Relaxed structures from a DFT study of these cases:
- an O vacancy with added H near the interface of amorphous HfO2 on amorphous Al2O3
- an O vacancy near the interface of amorphous HfO2 on amorphous Al2O3

They can include metastable forms and reference structures, such as a clean host or a free molecule. Learned potentials proposed many of the starting structures, and made any amorphous part.

A periodic cell (Al52HHf40O157, net moment 1 μB), relaxed in r2SCAN:
250
Lattice="11 0 0 0 11 0 0 0 23.3476" pbc="T T T"
Al 7.774 5.715 0.006
Al 3.308 7.157 0.033
O 0.746 4.508 0.153
Hf 0.045 6.547 0.262
Hf 1.183 9.498 0.338
Hf 4.683 2.265 0.432
O 2.409 0.161 0.534
O 9.66 3.069 0.515
O 3.758 5.443 0.531
O 7.111 7.242 0.636
Hf 8.156 1.83 0.799
Hf 4.504 9.984 1.002
Hf 8.052 8.935 1.078
O 1.734 7.608 1.186
O 10.031 8.21 1.156
O 4.418 7.816 1.346
O 8.597 10.97 1.458
O 7.473 4.951 1.604
O 0.975 1.924 1.683
O 6.313 9.822 1.797
O 5.054 3.72 1.95
Hf 5.358 5.792 1.854
O 4.403 1.1 1.999
O 10.175 5.609 2.018
Hf 0.055 3.749 2.147
O 0.838 9.896 2.333
O 7.051 1.739 2.596
O 3.403 9.9 2.688
Hf 2.332 0.702 2.757
O 1.65 4.387 3.026
Hf 2.878 7.956 3.104
Hf 10.627 8.386 3.149
O 8.439 9.028 3.166
O 3.884 6.235 3.308
Hf 8.447 5.254 3.355
Hf 7.389 10.88 3.385
O 6.593 6.423 3.501
Hf 5.308 2.588 3.648
O 9.556 3.464 3.558
O 1.123 7.22 3.713
O 3.481 1.817 4.117
O 9.431 6.968 4.169
O 7.093 3.923 4.355
O 8.993 0.522 4.482
O 1.281 0.798 4.465
O 4.555 4.206 4.573
Hf 2.649 5.031 4.569
Hf 7.482 7.905 4.735
O 6.319 9.686 4.665
O 3.239 8.385 5.019
O 10.77 9.139 5.015
O 6.492 1.486 5.122
Hf 8.421 2.472 5.068
Hf 10.782 0.081 5.531
O 1.885 3.45 5.556
Hf 5.818 5.479 5.621
O 7.833 5.986 5.691
O 5.762 7.492 5.863
O 1.492 6.035 6.009
Hf 4.682 9.244 6.001
O 4.182 0.201 6.053
Hf 2.65 1.582 6.092
Hf 10.672 7.183 6.075
O 10.303 2.033 6.194
O 10.182 5.123 6.154
O 8.528 8.637 6.224
O 3.969 5.519 6.695
O 4.341 2.75 6.866
O 8.181 3.195 6.896
O 1.452 10.976 6.864
Hf 0.727 4.135 7.068
Hf 5.67 1.204 7.166
O 0.999 8.182 7.337
O 7.774 0.826 7.52
O 6.419 5.029 7.533
Hf 8.525 5.133 7.489
O 9.958 10.59 7.451
Hf 2.694 6.91 7.598
Hf 7.985 9.834 7.635
O 5.937 10.079 7.642
O 1.625 2.401 7.835
O 9.658 6.991 7.845
O 3.748 8.689 7.839
Hf 9.474 1.799 8.104
O 10.126 3.812 8.426
Hf 4.802 4.139 8.394
O 1.56 5.37 8.424
Hf 0.729 9.906 8.415
O 3.933 0.795 8.659
O 5.975 2.446 8.759
O 4.029 6.129 9.264
O 0.006 0.802 9.398
O 8.518 9.256 9.428
Hf 4.338 9.915 9.405
O 8.484 5.533 9.544
Hf 2.263 1.668 9.621
O 3.274 3.53 9.585
O 2.172 10.403 9.77
Hf 9.511 7.347 9.891
O 8.913 2.221 10.025
O 0.248 8.527 10.015
O 5.835 8.444 10.065
Hf 2.275 5.273 10.344
O 5.939 10.989 10.342
O 0.864 3.816 10.547
Hf 9.636 4.096 10.544
O 5.8 4.02 10.633
Hf 5.598 1.98 10.717
Hf 4.603 7.098 10.972
O 10.558 6.06 11.083
O 3.646 8.965 11.127
Hf 7.287 9.626 11.071
O 3.745 1.561 11.242
Hf 10.216 0.919 11.319
H 3.922 5.137 11.445
O 8.436 7.888 11.525
O 1.317 1.493 11.595
Hf 1.561 8.923 11.567
O 8.275 0.295 11.763
O 2.588 6.851 11.757
Al 6.543 4.724 12.016
O 6.205 6.483 12.047
O 8.283 4.447 12.062
O 10.976 10.172 12.108
O 10.242 2.792 12.167
Al 0.948 3.247 12.227
O 6.441 2.092 12.606
Al 2.76 1.256 12.716
Al 10.68 6.331 12.841
Al 7.502 7.344 12.985
O 6.821 9.1 12.989
O 0.806 4.915 13.084
O 0.813 7.662 13.167
O 2.114 10.469 13.204
Al 8.083 1.343 13.299
O 2.274 2.945 13.391
O 4.224 0.657 13.639
O 9.014 6.335 13.608
Al 2.449 6.785 13.64
O 9.8 0.771 13.67
O 6.537 4.572 13.822
Al 0.297 10.703 13.886
Al 8.323 4.542 13.983
O 3.438 8.257 14.005
Al 5.601 1.595 14.115
O 8.581 2.81 14.291
O 4.291 5.887 14.321
Al 3.558 10.065 14.283
O 6.972 0.497 14.487
Al 1.539 4.15 14.69
O 6.694 7.298 14.731
Al 6.788 9.732 14.654
O 0.846 1.234 14.872
Al 10.192 2.15 14.885
Al 4.818 7.522 14.961
Al 5.3 4.636 15.055
O 1.923 5.899 15.133
O 10.777 9.688 15.238
O 5.166 2.816 15.344
O 10.808 3.867 15.276
O 5.129 9.508 15.273
O 8.184 9.186 15.597
O 8.384 5.199 15.791
O 3.031 10.848 15.784
Al 8.165 7.303 15.865
Al 2.156 1.383 16.04
O 2.371 3.24 16.01
O 9.94 7.088 16.205
O 9.625 1.236 16.305
Al 9.294 10.428 16.338
Al 10.215 5.199 16.435
Al 0.014 8.466 16.502
O 4.257 7.312 16.638
O 5.779 4.898 16.83
Al 2.25 6.292 16.856
Al 4.304 10.33 17.001
Al 5.462 2.417 17.119
O 1.582 7.95 17.171
O 5.269 0.743 17.336
O 7.204 2.861 17.328
Al 7.569 4.669 17.299
O 0.69 5.521 17.369
Al 8.474 1.669 17.536
O 7.319 7.166 17.46
O 10.296 9.698 17.64
O 7.97 10.991 17.57
O 2.449 1.571 17.75
Al 2.503 3.412 17.803
Al 5.57 7.617 17.771
O 9.563 4.376 17.928
O 3.151 5.199 17.948
O 5.487 9.336 17.992
O 2.928 10.085 18.203
O 4.382 3.179 18.401
Al 4.875 4.989 18.446
Al 2.077 8.682 18.705
Al 6.831 10.265 18.665
O 1.131 3.554 18.961
Al 0.114 5.056 19.037
O 7.573 5.127 19.038
O 9.09 2.051 19.113
O 5.295 6.596 19.154
Al 7.976 6.982 19.241
Al 10.658 10.386 19.233
Al 2.658 0.522 19.251
O 9.699 6.875 19.5
O 7.631 8.879 19.471
O 0.828 0.64 19.555
Al 8.781 3.841 19.565
O 0.638 8.998 19.691
O 3.026 7.926 19.95
O 1.082 6.253 19.986
O 6.674 0.433 20.074
Al 0.972 2.312 20.203
O 2.729 2.005 20.284
O 5.331 4.449 20.272
Al 3.959 3.221 20.39
O 9.418 10.789 20.39
Al 8.234 1.283 20.517
O 10.223 4.224 20.545
Al 10.969 7.557 20.466
O 3.748 10.651 20.542
O 7.802 3.045 20.844
Al 2.664 6.312 20.786
Al 5.711 6.104 20.977
O 7.247 6.997 20.972
O 2.962 4.535 21.13
Al 3.961 8.892 21.145
Al 5.263 0.306 21.248
Al 7.239 8.736 21.183
O 5.048 2.248 21.422
O 5.649 9.379 21.51
Al 6.364 3.5 21.646
O 4.31 6.972 21.714
O 0.465 2.42 21.915
Al 9.523 10.638 22.138
O 0.055 8.083 22.179
O 8.452 1.02 22.299
Al 10.36 3.876 22.352
O 6.394 5.112 22.409
O 1.934 6.353 22.445
O 8.371 9.309 22.427
O 9.436 5.54 22.731
O 3.114 8.966 22.792
Al 2.5 4.564 22.907
O 0.069 10.955 22.878
O 5.157 0.375 23.029
O 2.816 2.796 23.238
Al 1.335 1.551 23.285
O 6.607 2.728 23.296

A periodic cell (Al52HHf40O157, net moment 1 μB), relaxed in r2SCAN:
250
Lattice="11 0 0 0 11 0 0 0 23.3476" pbc="T T T"
Al 3.333 7.169 0.028
O 0.768 4.51 0.14
Hf 0.07 6.548 0.287
Hf 1.233 9.496 0.303
Hf 4.709 2.259 0.425
O 2.459 0.156 0.535
O 9.681 3.073 0.492
O 3.779 5.451 0.525
O 7.111 7.253 0.629
Hf 8.185 1.826 0.801
Hf 4.507 9.993 1.02
O 1.795 7.631 1.149
Hf 8.049 8.947 1.087
O 10.014 8.185 1.162
O 4.435 7.835 1.349
O 8.624 10.973 1.475
O 7.487 4.96 1.574
O 0.984 1.905 1.66
Hf 5.368 5.789 1.831
O 6.317 9.845 1.81
O 5.072 3.719 1.931
O 4.412 1.109 2.006
O 10.176 5.579 2.002
Hf 0.054 3.723 2.123
O 0.848 9.925 2.288
O 7.055 1.747 2.581
O 3.425 9.904 2.744
Hf 2.33 0.704 2.761
O 1.677 4.373 2.924
Hf 2.877 7.961 3.104
Hf 10.611 8.479 3.138
O 8.409 9.049 3.172
Hf 8.456 5.247 3.307
O 3.885 6.241 3.292
Hf 7.387 10.905 3.4
O 9.553 3.45 3.533
O 6.586 6.416 3.486
Hf 5.295 2.562 3.625
O 1.093 7.289 3.565
O 3.475 1.803 4.124
O 9.382 6.974 4.13
O 7.106 3.962 4.354
O 8.979 0.578 4.496
O 1.258 0.829 4.454
O 4.542 4.158 4.547
Hf 2.623 5.009 4.516
Hf 7.405 7.913 4.706
O 6.307 9.723 4.69
O 10.715 9.21 4.979
O 6.483 1.501 5.106
Hf 8.387 2.52 5.081
O 3.114 8.332 5.121
Hf 10.764 0.126 5.522
O 1.867 3.427 5.51
Hf 5.716 5.494 5.595
O 1.182 5.979 5.738
O 7.726 6.077 5.778
O 5.691 7.538 5.808
O 4.193 0.234 6.032
Hf 10.366 7.155 6.048
Hf 4.63 9.265 6.012
Hf 2.658 1.61 6.123
O 9.934 5.039 6.107
O 10.271 2.121 6.222
O 8.541 8.611 6.182
O 3.764 5.757 6.303
O 1.424 0.01 6.857
O 8.031 3.146 6.948
Hf 0.538 4.074 6.896
O 4.401 2.791 6.983
Hf 2.471 7.048 7.099
Hf 5.648 1.227 7.179
O 0.75 8.221 7.217
O 9.891 10.623 7.422
O 7.716 0.786 7.534
O 6.231 5.033 7.517
Hf 8.365 5.101 7.522
Hf 7.927 9.804 7.598
O 5.879 10.031 7.642
O 1.577 2.436 7.807
O 3.633 8.686 7.814
O 9.489 6.925 7.859
Hf 9.395 1.793 8.134
O 1.28 5.516 8.138
O 10.039 3.801 8.418
Hf 0.628 9.912 8.378
O 3.867 0.748 8.58
Hf 5.007 4.027 8.768
O 6.034 2.298 8.953
O 10.969 0.797 9.38
O 8.426 9.246 9.398
Hf 4.275 9.897 9.383
Hf 2.265 1.657 9.548
O 3.202 3.525 9.502
O 8.363 5.477 9.57
O 4.346 5.81 9.722
O 2.126 10.338 9.728
Hf 2.255 5.371 9.833
Hf 9.438 7.342 9.882
O 0.096 8.599 9.936
O 8.876 2.205 10.049
O 5.771 8.417 10.083
O 5.904 10.905 10.32
O 0.854 3.973 10.495
Hf 9.639 4.115 10.536
O 2.356 7.204 10.61
O 5.725 3.883 10.831
Hf 5.743 1.813 10.921
O 10.453 6.091 11.085
Hf 4.518 7.237 11.081
Hf 7.267 9.605 11.085
O 3.816 1.539 11.188
Hf 10.216 0.928 11.319
O 3.684 9.162 11.278
Hf 1.581 8.968 11.446
O 1.37 1.532 11.505
O 8.36 7.867 11.505
O 8.234 0.309 11.783
O 10.298 2.794 12.106
Al 1.008 3.317 12.14
O 8.287 4.439 12.088
Al 6.554 4.732 12.095
O 6.142 6.47 12.12
O 10.988 10.178 12.105
H 3.343 5.99 12.379
Al 2.807 1.264 12.668
O 6.511 2.085 12.775
Al 10.782 6.318 12.816
Al 7.505 7.326 13.007
O 1.111 7.528 12.995
O 6.841 9.1 13.018
O 0.752 4.853 13.125
O 2.148 10.497 13.203
O 2.313 2.946 13.337
Al 8.132 1.33 13.378
O 4.291 0.659 13.617
O 9.084 6.363 13.606
O 9.854 0.778 13.667
Al 2.67 6.684 13.743
O 6.598 4.581 13.894
Al 0.358 10.708 13.879
Al 8.393 4.551 13.997
O 3.589 8.223 13.985
Al 5.65 1.544 14.244
Al 3.612 10.057 14.25
O 8.664 2.819 14.315
O 7.048 0.463 14.58
O 4.377 5.873 14.568
Al 1.56 4.108 14.678
Al 6.856 9.694 14.697
O 6.767 7.323 14.772
O 0.896 1.231 14.884
Al 10.259 2.145 14.912
Al 4.916 7.534 15.055
Al 5.4 4.609 15.166
O 1.949 5.858 15.156
O 10.849 9.664 15.217
O 10.866 3.836 15.342
O 5.193 9.514 15.317
O 5.234 2.798 15.43
O 8.263 9.171 15.633
O 8.444 5.209 15.813
O 3.103 10.836 15.769
Al 8.242 7.287 15.896
Al 2.221 1.365 16.038
O 2.43 3.217 15.996
O 10.017 7.077 16.216
O 9.681 1.22 16.319
Al 9.353 10.42 16.36
Al 10.276 5.188 16.451
Al 0.083 8.461 16.498
O 4.323 7.378 16.72
O 5.875 4.891 16.91
Al 2.286 6.261 16.875
Al 4.374 10.3 17.001
Al 5.534 2.396 17.194
O 1.642 7.931 17.167
O 5.327 0.723 17.348
Al 7.662 4.665 17.349
O 7.276 2.85 17.386
O 0.737 5.508 17.399
O 7.393 7.162 17.497
Al 8.555 1.663 17.57
O 10.376 9.691 17.638
O 8.051 10.984 17.615
O 2.506 1.559 17.749
Al 2.553 3.396 17.796
Al 5.65 7.628 17.835
O 9.597 4.37 17.939
O 3.216 5.181 17.944
O 5.561 9.345 18.041
O 2.984 10.075 18.194
O 4.428 3.165 18.433
Al 4.933 4.983 18.48
Al 2.143 8.668 18.697
Al 6.908 10.259 18.701
O 1.18 3.542 18.963
O 9.175 2.05 19.146
Al 0.17 5.053 19.062
O 7.642 5.129 19.091
Al 2.716 0.51 19.247
O 5.358 6.588 19.196
Al 10.718 10.369 19.241
Al 8.045 6.971 19.28
O 0.884 0.625 19.55
O 9.766 6.875 19.523
O 7.696 8.862 19.504
Al 8.837 3.836 19.593
O 0.709 8.988 19.695
O 3.092 7.917 19.944
O 1.147 6.255 19.987
O 6.736 0.435 20.093
Al 1.02 2.294 20.2
O 2.773 1.989 20.293
O 5.381 4.437 20.284
Al 3.999 3.209 20.396
O 9.476 10.774 20.397
Al 8.297 1.277 20.536
Al 0.038 7.557 20.483
O 3.807 10.646 20.533
O 10.276 4.245 20.553
Al 2.722 6.31 20.793
O 7.859 3.037 20.866
Al 5.758 6.097 20.996
O 7.305 6.984 21.017
O 3.011 4.531 21.131
Al 4.018 8.89 21.138
Al 7.288 8.724 21.209
Al 5.314 0.299 21.256
O 5.09 2.236 21.425
O 5.702 9.377 21.51
Al 6.407 3.489 21.65
O 4.355 6.971 21.726
O 0.498 2.42 21.904
Al 9.573 10.625 22.144
O 0.103 8.104 22.194
O 8.501 1.004 22.31
Al 10.399 3.884 22.347
O 6.418 5.099 22.419
O 1.964 6.352 22.437
O 8.414 9.31 22.445
O 9.469 5.561 22.726
O 3.16 8.978 22.771
Al 2.524 4.565 22.905
O 0.123 10.968 22.861
O 5.188 0.364 23.038
O 2.843 2.795 23.233
Al 1.367 1.541 23.271
O 6.637 2.713 23.295
Al 7.8 5.742 23.329

A periodic cell (Al52HHf40O157, charge -1), relaxed in r2SCAN:
250
Lattice="11 0 0 0 11 0 0 0 23.3476" pbc="T T T"
Al 7.795 5.74 0.002
Al 3.32 7.172 0.015
O 0.77 4.527 0.149
Hf 0.061 6.566 0.249
Hf 1.204 9.514 0.34
Hf 4.712 2.307 0.443
O 2.43 0.181 0.526
O 9.685 3.089 0.511
O 3.768 5.463 0.523
O 7.131 7.265 0.633
Hf 8.186 1.847 0.806
Hf 4.526 10 0.969
O 10.063 8.239 1.149
Hf 8.076 8.956 1.091
O 1.757 7.616 1.163
O 4.437 7.836 1.32
O 8.612 10.986 1.461
O 7.496 4.977 1.601
O 1.004 1.953 1.678
Hf 5.374 5.828 1.847
O 6.324 9.838 1.796
O 4.414 1.153 2.004
O 5.076 3.763 1.952
O 10.205 5.653 2.016
Hf 0.081 3.784 2.156
O 0.882 9.876 2.345
O 7.062 1.764 2.592
O 3.438 9.939 2.644
Hf 2.358 0.733 2.756
O 1.652 4.417 3.055
Hf 2.906 7.998 3.069
Hf 10.668 8.342 3.148
O 8.447 9.039 3.166
O 3.91 6.279 3.307
Hf 8.436 5.263 3.362
Hf 7.378 10.902 3.384
O 9.553 3.481 3.533
O 6.597 6.464 3.482
Hf 5.305 2.636 3.661
O 1.186 7.189 3.693
O 3.489 1.838 4.128
O 9.434 6.967 4.175
O 7.082 3.945 4.329
O 1.272 0.862 4.441
O 8.983 0.539 4.462
O 4.516 4.236 4.599
Hf 2.617 5.157 4.612
Hf 7.471 7.927 4.728
O 6.347 9.727 4.706
Hf 8.402 2.486 5.047
O 3.23 8.51 4.953
O 10.783 9.148 4.981
O 6.477 1.504 5.102
Hf 10.783 0.1 5.49
O 1.919 3.521 5.576
Hf 5.731 5.54 5.641
O 7.771 6.011 5.697
O 5.777 7.566 5.87
O 1.36 6.067 6.048
Hf 4.651 9.265 6.029
O 4.189 0.243 6.054
Hf 2.646 1.624 6.095
O 10.091 5.095 6.115
Hf 10.557 7.185 6.091
O 10.264 2.056 6.165
O 8.576 8.6 6.217
O 3.835 5.847 6.497
O 1.429 10.997 6.817
O 8.083 3.171 6.881
O 4.385 2.803 6.951
Hf 0.662 4.143 7.042
Hf 5.661 1.228 7.18
O 0.946 8.198 7.33
O 9.912 10.606 7.399
O 7.743 0.815 7.497
O 6.306 5.028 7.512
Hf 8.448 5.103 7.473
Hf 7.94 9.825 7.589
Hf 2.573 6.934 7.68
O 5.901 10.096 7.665
O 1.567 2.397 7.792
O 9.605 6.933 7.848
O 3.726 8.676 7.854
Hf 9.437 1.79 8.088
O 10.037 3.804 8.373
O 1.508 5.348 8.416
Hf 0.652 9.934 8.377
O 3.893 0.781 8.609
Hf 4.914 4.037 8.624
O 6.024 2.353 8.909
O 10.984 0.807 9.357
O 4.159 5.869 9.383
O 8.409 9.238 9.378
Hf 4.296 9.943 9.417
O 3.186 3.486 9.509
O 8.381 5.49 9.517
Hf 2.238 1.652 9.573
O 2.142 10.357 9.708
Hf 9.433 7.323 9.873
O 0.03 8.65 9.921
O 8.871 2.183 10
O 2.322 7.291 10.037
O 5.791 8.473 10.055
Hf 2.226 5.16 10.344
O 0.681 3.814 10.422
O 5.9 10.957 10.369
Hf 9.596 4.058 10.521
O 5.625 3.971 10.778
Hf 5.651 1.891 10.873
Hf 4.483 7.193 10.894
O 10.485 6.056 11.039
Hf 7.269 9.618 11.076
O 3.766 1.513 11.219
O 3.641 9.054 11.246
Hf 10.23 0.908 11.309
Hf 1.533 8.887 11.384
O 1.358 1.492 11.506
O 8.364 7.866 11.497
O 8.265 0.289 11.771
H 2.618 4.032 11.775
O 8.24 4.427 12.048
O 6.117 6.487 12.026
O 10.271 2.747 12.115
Al 1.048 3.278 12.134
Al 6.505 4.752 12.053
O 0.013 10.163 12.088
Al 2.762 1.208 12.706
O 6.49 2.075 12.708
Al 10.736 6.284 12.788
O 1.043 7.509 12.837
Al 7.461 7.32 12.969
O 6.828 9.096 13.003
O 0.664 4.804 13.11
Al 8.135 1.322 13.336
O 2.125 10.495 13.25
O 2.136 2.748 13.522
Al 2.802 6.585 13.512
O 4.295 0.611 13.596
O 9.045 6.334 13.579
O 9.848 0.751 13.665
O 6.575 4.562 13.854
Al 0.341 10.675 13.894
Al 8.368 4.53 13.959
O 3.525 8.218 14.041
Al 5.64 1.529 14.187
O 8.642 2.804 14.289
Al 3.588 10.034 14.269
O 7.035 0.461 14.54
O 4.395 5.848 14.476
Al 1.516 4.097 14.678
O 6.738 7.301 14.74
Al 6.83 9.694 14.675
Al 10.236 2.115 14.913
O 0.809 1.127 15.028
O 1.983 5.851 15.046
Al 4.877 7.518 15.021
Al 5.386 4.583 15.132
O 10.792 9.6 15.19
O 5.186 9.502 15.333
O 5.228 2.76 15.416
O 10.832 3.81 15.355
O 8.219 9.16 15.63
O 8.418 5.188 15.8
O 3.139 10.889 15.776
Al 8.206 7.277 15.87
Al 2.199 1.383 16.045
O 2.404 3.235 16.021
O 9.977 7.061 16.215
O 9.595 1.208 16.301
Al 9.317 10.405 16.349
Al 10.257 5.18 16.434
Al 0.056 8.438 16.487
O 4.289 7.313 16.687
Al 2.313 6.266 16.779
O 5.845 4.879 16.883
Al 4.356 10.318 17.008
O 1.626 7.922 17.142
Al 5.516 2.381 17.193
Al 7.629 4.67 17.333
O 0.751 5.502 17.342
O 5.358 0.701 17.45
O 7.251 2.853 17.387
O 7.353 7.159 17.473
Al 8.509 1.646 17.571
O 10.362 9.694 17.622
O 8.022 10.965 17.626
O 2.525 1.571 17.759
Al 2.544 3.413 17.795
Al 5.609 7.612 17.803
O 3.199 5.19 17.928
O 9.61 4.396 17.953
O 5.496 9.318 18.037
O 2.951 10.082 18.187
O 4.424 3.172 18.437
Al 4.912 4.985 18.464
Al 2.119 8.661 18.672
Al 6.817 10.293 18.676
O 1.178 3.546 18.964
Al 0.174 5.047 19.016
O 9.149 2.058 19.135
O 7.624 5.138 19.072
Al 2.698 0.517 19.245
O 5.335 6.588 19.18
Al 10.699 10.38 19.224
Al 8 7.001 19.261
O 0.864 0.641 19.544
O 9.717 6.929 19.511
O 7.617 8.89 19.49
Al 8.831 3.853 19.586
O 0.693 9 19.677
O 3.069 7.928 19.934
O 1.113 6.266 19.961
O 6.712 0.445 20.107
Al 1.01 2.305 20.206
O 2.76 1.993 20.307
O 5.366 4.452 20.288
Al 3.986 3.219 20.394
O 9.463 10.783 20.392
Al 8.279 1.287 20.53
Al 0.006 7.573 20.457
O 3.799 10.653 20.527
O 10.274 4.247 20.551
Al 2.694 6.321 20.767
O 7.847 3.053 20.858
Al 5.74 6.11 20.99
O 7.274 7.007 21.001
O 2.989 4.544 21.117
Al 3.991 8.899 21.136
Al 7.254 8.748 21.203
Al 5.293 0.327 21.261
O 5.081 2.259 21.425
Al 6.399 3.51 21.647
O 5.668 9.392 21.56
O 4.334 6.983 21.714
O 0.492 2.428 21.914
Al 9.554 10.637 22.139
O 0.079 8.106 22.17
O 8.495 1.028 22.306
Al 10.389 3.888 22.354
O 6.412 5.119 22.421
O 1.951 6.365 22.42
O 8.395 9.322 22.436
O 9.455 5.556 22.727
O 3.125 8.982 22.773
Al 2.519 4.582 22.896
O 0.09 10.969 22.889
O 5.184 0.414 23.038
O 2.843 2.819 23.232
Al 1.365 1.572 23.286
O 6.641 2.742 23.297
